Calculated properties

EuSnBr4 (R-3m) by r2SCAN+U => Curie temperature TC 2.9 K, TMF 5.9 K, Weiss temperature 5.9 K, energy span of the magnon dispersion 0.65 meV